Simulation summary

Within DD-r²SCANH with spin-orbit coupling, MgGa₂SnN₄ [I4̄2m] is found to have a calculated band gap of 2.80 eV.

Cs₃CdTe₃ [C2/m] was studied in DD-RSH-CAM with spin-orbit coupling, where its calculated band gap equals 2.31 eV.